{"compound": "GaN(10-10), with one NH2 on each top Ga and one H on each top N", "system": "band of the rock of CH3 bonded to Si (the 3rd highest in wavenumber of 3 such; one mode per cell) at the reacting site after the step N-H* + SiMe3(NMe2) → N-SiMe3* + HNMe2, 1.0 nm² cell", "method": "rev-vdW-DF2", "remark": "the product may have lower forms", "harmonic wavenumber [cm-1]": 651}
{"compound": "Mg at the Σ9 (114)[1-10] symmetric tilt boundary in face-centred cubic Rh", "system": "substitutional solute on the Rh site, 3.26 atoms nm⁻²", "method": "LAK + Landauer transport", "remark": "the same calculation in r2SCAN missed its lab check on pure metals' clean boundaries; may not be converged", "specific resistance added to the clean boundary's [fΩ m²]": 0.193, "specific resistance [fΩ m²]": 0.592, "mean electron reflection probability [%]": 58.6, "Landauer conductance per area [×10¹⁵ S/m²]": 0.9898}
{"compound": "amorphous SiC:H with a hydrogen content of 42 at.% (simulation cell Si40C44H60)", "system": "reaction Si-C + CH3OH → Si-OCH3 + H-C of one molecule with one Si-C bond, at a 1.89 Å bond chosen for low product energy, attacked Si: 4 C, leaving C: 1 H + 3 Si at 84°, 113° and 116° to the bond", "method": "r²SCAN on r²SCAN+rVV10 geometries", "remark": "not checked against measurements; the glass is a bond-switching model", "energy of the molecule beside the bond before it reacts (relative to the free gas and the empty glass) [eV]": 0.39}
{"compound": "O vacancy in the interfacial region of orthorhombic HfO2(100) on amorphous SiO2", "system": "5.0 Å into the amorphous SiO2 from interface 1, total charge 0, reaction: Si-Si + H2O → Si-OH + H-Si", "method": "HISS + transition-state theory with a kT/h prefactor", "remark": "one path at one site in one model; may include a change elsewhere in the stack; the start differs between HSE06 and r2SCAN; not checked against measurements", "log10 of the zero-point-corrected forward rate per second (at 125 °C)": -6.1, "log10 of the zero-point-corrected forward rate per second (at 400 °C)": 1.9}
{"compound": "zircon (ZrSiO4)", "system": "arsenic interstitial (As_i), Δμi = 0 for all elements, relative to the elemental phases", "method": "HSE06 hybrid DFT", "remark": "a lower state may be missing; the guest may have taken a host atom's site; not checked against measurements", "formation energy with Fermi level in mid gap [eV]": 6.49, "most stable charge with Fermi level in mid gap [e]": 3, "formation energy with Fermi level at valence band top (charge +3) [eV]": -3.19}
{"compound": "Al(N(CH3)2)Cl2 adsorbed on Al/Cu-terminated η2-CuAl(001) (axes b < c < a)", "method": "rev-vdW-DF2", "remark": "this method missed its lab check on binding energies", "harmonic free energy of adsorption at 10 Pa (200 °C) [eV]": -1.21, "harmonic free energy of adsorption at 10 Pa (300 °C) [eV]": -0.93, "harmonic free energy of adsorption at 10 Pa (400 °C) [eV]": -0.64}
{"compound": "a-GaZnO (Ga:Zn = 2:1)", "system": "O atom (bonded to 2 Ga and 1 Zn; 1.74 Å from the defect) at interstitial H (charge -1; as a hydroxyl; nearest metals Zn at 2.4 Å, Ga at 2.4 Å, Ga at 2.4 Å, Zn at 2.5 Å and Ga at 2.6 Å)", "method": "r2SCAN meta-GGA", "remark": "not checked against measurements; a learned potential made the glass; metals trap two of the electrons; includes a lasting rearrangement of the glass; without the cell's charged background, about 0.2 eV higher per unit of positive charge; with the core hole its sign may differ", "initial-state O 1s binding-energy shift (relative to its element's mean in the defect-free film) [eV]": 0.13, "initial-state O 1s binding-energy shift (relative to the same atom without the defect) [eV]": 0.37}
{"compound": "Ni2Si", "space_group": "Pnma", "system": "interstitial Re", "method": "r2SCAN meta-GGA", "remark": "not checked against measurements; it pushes an atom of Ni off its site", "solution energy (against bulk Re) [eV]": 4.01}
{"compound": "decomposition of MoO2Br2* to MoOBr2* + O* over silicon-terminated tetragonal MoSi2(112) with preadsorbed hydrogen (7.3 atoms/nm²)", "system": "simulation cell of 1.24 nm² in the surface plane", "method": "rev-vdW-DF2", "remark": "this method missed its lab check on clean surfaces' barriers; the surface itself rearranges; the layer rearranges into a higher form than its reference, and a lower one may exist", "activation barrier from the adsorbed reactant [eV]": 0.68, "energy of the transition state relative to the gas-phase reactant [eV]": -2.23, "energy of the transition state less that on the clean surface, both relative to the gas [eV]": 0.53}
{"compound": "acetic acid attack in water that cleaves the W–O bond of a WO2(OH)-OWO2OH cluster used to model WO3", "system": "extra explicit waters: 3, etchant: 1 M, path: new group binds to the metal first", "method": "PBE0-D3(BJ)/SMD//B3LYP-D4", "remark": "this method missed its lab check; includes the metal's uptake of water; the metal may hold too few waters; forms with a further bridge, which can be much lower, were left out", "Gibbs energy of the first transition state relative to the separated reactants (W-O forms, 25 °C) [kJ/mol]": -13.9, "Gibbs energy of the second transition state relative to the separated reactants (H transfer, 25 °C) [kJ/mol]": -9.0, "Gibbs energy of the second intermediate relative to the separated reactants (with the bond whole and a new group other than water on the metal, 25 °C) [kJ/mol]": -7.8, "Gibbs energy of the third transition state relative to the separated reactants (W-O breaks, 25 °C) [kJ/mol]": 13.0}
{"compound": "p(2×2) buckled-dimer reconstruction of clean Ge(100)", "system": "band of the rock of CH3 bonded to C (mixed with the skeletal bend at N bonded to two C and Hf; skeletal bend at Hf bonded to two Ge and three N; the 3rd highest in wavenumber of 3 such; one mode per cell) at the reacting site after the step Hf(NEtMe)4 → Hf(NEtMe)3* + NEtMe*, lateral cell size 1.3 nm²", "method": "DFT (PBEsol)", "remark": "not checked against measurements; another conformer than in r2SCAN+rVV10; the product may have lower forms; rough, from few k-points", "infrared intensity (per cell, summed over both in-plane directions) [km/mol]": 89}
{"compound": "nickel monosilicide (NiSi)", "space_group": "#62", "system": "migration of the iodine interstitial, kick-out geometry at rest (I replaces Si, which is ejected), at the highest saddle point of 3D diffusion, nearest neighbours 2 Ni + 5 Si, Ni and Si host atoms relaxed off their sites", "method": "r2SCAN meta-GGA", "shortest I-Ni distance [Å]": 2.39, "shortest I-Si distance [Å]": 2.57, "distance of I from the nearest ideal Ni site (a vacated one) [Å]": 0.92, "distance of I from the nearest vacated Si site [Å]": 1.6}
{"compound": "OH-terminated m-HfO2(-111) (terminal OH: 2.3 nm⁻², bridging OH: 2.3 nm⁻²)", "system": "Cl atom (in CH3Cl2Si; bonded to Si, and to Hf of the surface) of reacted SiMeCl3 (split into CH3Cl2Si (on Hf and O) and Cl (on Hf)), areal coverage of 0.76 per square nanometer", "method": "HSE06 ΔSCF on r²SCAN+rVV10 geometries", "remark": "its lab check passed, but had no case like this; other products may be lower", "core-level Cl 2p3/2 binding energy (from the vacuum level of the adsorbate-free surface, calibrated to one measured line) [eV]": 205.14}
{"compound": "wurtzite aluminum nitride", "system": "yttrium-for-aluminum substitution adjacent to a zinc-for-aluminum substitution (Y_Al–Zn_Al), charge -1, atom: Y with 5 N at 2.15 to 2.99 Å, part of the defect", "method": "r2SCAN meta-GGA", "Bader charge of Y (ground state) [e]": 1.95}
{"compound": "a single S adatom on Al(110)", "method": "DFT (PBEsol)", "remark": "the same calculation in r2SCAN+rVV10 missed its lab check on barriers", "hopping diffusion barrier in the easiest direction [eV]": 0.244, "hopping diffusion barrier in the second easiest direction [eV]": 0.416}
{"compound": "Mg-doped polar orthorhombic (Pca2_1) Hf0.5Zr0.5O2 with Mg on 3.12% of cation sites, compensating vacancies on 1.56% and uncompensated vacancies on 1.56% of the O sites", "system": "stress-free, Zr16Hf15MgO62 SQS supercell, one configuration", "method": "r²SCAN+rVV10", "mean Bader charge of Mg [e]": 1.77, "mean Bader charge of Hf [e]": 2.73, "mean Bader charge of Zr [e]": 2.61, "mean Bader charge of O [e]": -1.36}
{"compound": "short-circuited VN(110)/Hf0.5Zr0.5O2(001)/VN(110) capacitor with a ferroelectric Pca2_1 film", "system": "8 cation planes thick, ordered alloy, rock-salt VN strained to fit the film, single domain, polarization counted from cubic fluorite", "method": "RPBE on r²SCAN+rVV10 geometries", "remark": "the same calculation in r2SCAN+rVV10 missed its lab check; the electrode is strained by up to 6.4%; an electrode reconstructed; an interface reacted; includes any change in the interface's bonding", "change in the electron barrier on polarization switching (pointing away from the electrode minus toward it) [eV]": 0.10}
{"compound": "adsorbate-free Mo(110)", "system": "band of the C-H stretch of CH3 bonded to N (the lower in wavenumber of 2 such; one mode per cell) at the reacting site after the step SiMe3(NMe2) → SiMe3* + NMe2*, lateral cell size 1.1 nm²", "method": "rev-vdW-DF2", "remark": "such values missed their lab check in r2SCAN+rVV10; the product may have lower forms", "harmonic wavenumber [cm-1]": 2783}
{"compound": "MgZnO2 (Pmc2₁) with 3.12% W on the Mg site, 6.6×10²⁰ W atoms/cm³", "system": "chemically ordered alloy, neutral supercell dopants, host r2SCAN lattice constants, m site symmetry, SOC neglected", "method": "TASK on r²SCAN geometries", "remark": "not checked against measurements; another form is close in energy, and other methods may prefer it", "Fermi level above the conduction band edge (undoped host with as many electrons in jellium) [eV]": 0.691}
{"compound": "bare θ-TaN(0001), ending in Ta", "system": "surface Ta atom (bonded to 3 N, and to O of the adsorbate; level with the adsorbate-free surface's top heavy atom; one of 6 alike) beside reacted RuO4 (split into Ru (on Ta) and 4 × O (on Ta)), areal coverage of 1.12 per square nanometer", "method": "r²SCAN ΔSCF on r²SCAN+rVV10 geometries", "remark": "its lab check passed, but had no case like this; the surface is metastable, as it has a lower form; its calibration, in a metal, may not carry over; other products may be lower", "core-level Ta 4f7/2 binding energy (from the Fermi level, calibrated to one measured line) [eV]": 23.08}
{"compound": "bare Co(0001)", "system": "C atom (bonded to 2 H, C and Al; C-C 1.53 Å, C-Al 1.98 Å) of intact adsorbed AlEt3, coverage 1.19 per nm²", "method": "r²SCAN on r²SCAN+rVV10 geometries", "remark": "partly dissociated, with a bond stretched by over 18%; at best metastable, as a reacted form is lower", "Bader charge of C (ground state) [e]": -0.65, "Bader charge of C (with the core hole, counting its charge) [e]": -1.30, "adsorbate's gain of Bader electrons with the core hole (which overstates the charge transfer)": 0.58}
{"compound": "theta-alumina", "space_group": "#12", "system": "fluorine-for-oxygen substitution adjacent to a nitrogen-for-oxygen substitution (F_O–N_O), charge +1, spin 1/2, on the O site with 3 Al at a mean 1.83 Å and the O site with 3 Al at a mean 1.79 Å, about C1 symmetry, nucleus: Al with 4 O at 1.86 to 1.99 Å and 1 N at 1.88 Å, 1.88 Å from the atom with the most spin", "method": "PBEsol on HSE06 geometries", "remark": "the sign means little, as η is near 1", "quadrupole coupling eQVzz/h of ²⁷Al [MHz]": -11.8}
{"compound": "indium arsenide (InAs)", "space_group": "#216", "system": "under (111)[11-2] shear, all other stress components relaxed", "method": "DFT (PBEsol)", "true shear stress (at 1.4% shear strain) [GPa]": 0.28, "true shear stress (at 3.5% shear strain) [GPa]": 0.69, "true shear stress (at 7% shear strain) [GPa]": 1.29, "true shear stress (at 10.5% shear strain) [GPa]": 1.80, "true shear stress (at 14% shear strain) [GPa]": 2.22, "true shear stress (at 17.5% shear strain) [GPa]": 2.56}
{"compound": "fifth transition state in the aqueous cleavage of the Si-Sn bond of SiH2(OH)-SnH3 (a cluster model of SiGeSn) by HF2⁻", "system": "3 further explicit waters, etchant at 1 mol/L, associative path; at this point: 2 H transfers", "method": "B3LYP-D4/C-PCM", "Si-Sn distance (bond to the leaving group) [Å]": 5.852, "magnitude of the imaginary frequency [cm-1]": 1301}
{"compound": "a-InGaZnO4 (cooling rate 3 K/ps)", "system": "O atom (bonded to 2 In and 2 Zn; 3.73 Å from the defect) at an O vacancy with one H 2.2 Å away (charge -1; as H on metal; the missing O was bonded to 2 Ga and 1 Zn; the metals nearest to the vacant site are Ga at 1.6 Å, Ga at 1.6 Å, Zn at 2.1 Å, Ga at 3.2 Å and Zn at 3.4 Å)", "method": "r2SCAN meta-GGA", "remark": "such values missed their lab check; a learned potential made the glass; metals trap two of the electrons, and in HSE06 such forms are almost never as stable as charge +1", "quadrupole coupling C_Q of ¹⁷O [MHz]": -1.53, "field-gradient asymmetry η": 0.05}
{"compound": "amorphous Si40O40N18C10H14 cell representing SiOCN with 11 at.% H", "system": "reaction Si-N + HBr → Si-Br + H-N of one molecule with one Si-N bond, at one 1.75 Å bond picked for a low transition state and for a low product, with the attacked Si bonded to 2 O and 2 N, and the leaving N to 3 Si at angles of 125° and 126° to the bond, before the molecule comes", "method": "r²SCAN+rVV10", "remark": "the glass is a bond-switching model", "Bader charge of the attacked Si [e]": 3.18, "Bader charge of the leaving N [e]": -2.29}
{"compound": "cubic Sc2O3", "space_group": "Ia-3", "system": "Ta on Sc's site, on the 24d site with 6 O neighbours at a mean 2.12 Å", "method": "r²SCAN with HSE06 band edges", "highest stable charge [e]": 2}
{"compound": "acetylacetone (enol) adsorbed on bare anatase TiO2(001)", "system": "coverage 0.78 × 10¹⁴ cm⁻², molecular state", "method": "r²SCAN+rVV10", "remark": "the real surface's reconstruction is left out; the surface is metastable, as it has a lower form; at best metastable, as a reacted form is lower in r2SCAN+rVV10; a bond of the surface opens", "shortest bond from adsorbate O to surface Ti [Å]": 1.86, "shortest bond from adsorbate C to surface O [Å]": 1.41, "largest change in C-O bond length on adsorption [Å]": 0.152, "largest change in C-C bond length on adsorption [Å]": 0.085, "largest change in O-H bond length on adsorption [Å]": -0.047}
{"compound": "a-In–Ga–Zn–O with cation ratio In:Ga:Zn = 3:2:1", "system": "O atom (bonded to 2 In and 1 Zn; 2.55 Å from the defect) at an O vacancy (charge 0; the missing O was bonded to 1 Ga and 3 Zn; nearest metals Zn at 1.6 Å, Ga at 1.7 Å, Zn at 2.3 Å, Zn at 2.5 Å and In at 3.2 Å)", "method": "LAK on r²SCAN geometries", "remark": "such values missed their lab check; a learned potential made the glass", "quadrupole coupling C_Q of ¹⁷O [MHz]": 4.99}
{"compound": "reaction Ti(CH3)2Cp2* → Ti(CH2)(CH3)Cp2* + H* on Si/Ti-terminated C54-TiSi2(131) (axes a < b < c)", "method": "optB88-vdW//rev-vdW-DF2", "remark": "the same calculation in rev-vdW-DF2 missed its lab check; the barrier may be too low, as DFT didn't follow the whole path", "activation barrier from the adsorbed reactant [eV]": 0.81, "energy of the transition state relative to the gas-phase reactant [eV]": -1.14}
{"compound": "ZrO2 (polar orthorhombic, No. 29) doped with Al on 3.12% of cation sites and Cl on 1.56% of anion sites", "system": "stress-free, Zr31AlO63Cl SQS supercell, one configuration", "method": "r²SCAN+rVV10", "density [g/cm³]": 5.930, "effective polar phonon frequency [cm-1]": 300}
{"compound": "amorphous In2O3", "system": "O atom (bonded to 3 In; 3.54 Å from the defect) at interstitial H (charge +1; as a hydroxyl; nearest metals In at 2.7 Å, In at 2.7 Å, In at 2.7 Å, In at 3.2 Å and In at 3.8 Å)", "method": "LAK on r²SCAN geometries", "remark": "such values missed their lab check; a learned potential made the glass; the structure isn't a minimum in HSE06", "quadrupole coupling C_Q of ¹⁷O [MHz]": 5.31}